Bi₂Po₂Te (Pnma) by r2SCAN+rVV10 -> net magnetic moment 0.00 μB/atom
Cs₃Cd₂VS₆ (C2/c), start: HSE06 by GW (G0W0@HSE06) -> calculated band gap 2.70 eV
TaCO₄ (Cmmm) by r2SCAN+rVV10 -> density 4.59 g/cm³, energy above competing phases 171 meV/atom, cohesive energy 6.75 eV/atom
Li₂NiGeO₄ (Imma) by HSE06 -> mean altermagnetic splitting in HSE06 0.059 eV